When the (11-20) facet of trigonal Se₂Sn₃Te (P-3m1, No. 164) (film 4.4 angstroms in thickness) is calculated with PET-OMAD-S (machine-learned potential), the surface energy is 0.24 J/m².

When the (010) facet of monoclinic Ga₃In₂P₅ (Cm, No. 8) (film 6.0 angstroms in thickness) is calculated with r2SCAN, the electron affinity is 4.73 eV.

We ran PBEsol on a two-dimensional structure of PtS₄Sn and found that its electron affinity is 4.84 eV.

When the (100) facet of tetragonal O₄SiZr (I-4m2, No. 119) (film 3.8 angstroms in thickness) is calculated with HSE06@PBE, the theoretical smallest direct gap is 5.753 eV.

We ran PET-OMAD-S (machine-learned potential) on monoclinic Al₂As₃Ga₂InP₂ (Pm, No. 6) and found that its bulk modulus is 68 GPa.

When orthorhombic CuO₄Se (Cmcm, No. 63) is calculated with PBEsol, the volume is 11.9 Å³ per atom.

When the (10-11) facet of rhombohedral Mo₂N (R-3m, No. 166) (film 9.8 angstroms in thickness) is calculated with MACE-MPA-0 (machine-learned potential), the surface energy is 1.74 J/m².

When a (010)-cut slab of O₂Zr (slab thickness of about 8 Å) is calculated with HSE06@PBE, the theoretical band gap is 3.57 eV.

We ran PBE on monoclinic BrClH₆Li₈O₆ (Pm, No. 6) and found that its electron effective mass is 0.58 electron masses.

We ran PBE on the (11-20) facet of hexagonal AsKMg (P6₃mc, No. 186) (film 8.9 angstroms in thickness) and found that its electron affinity is 1.92 eV.

When beta-InSe (P6₃/mmc, No. 194) is calculated with PBE+D3(BJ), the volume is 29.5 Å³ per atom.

When the (10-10) facet of trigonal AlN₃Sc₂ (P-3m1, No. 164) (film 5.4 angstroms in thickness) is calculated with PBE, the surface energy is 2.37 J/m².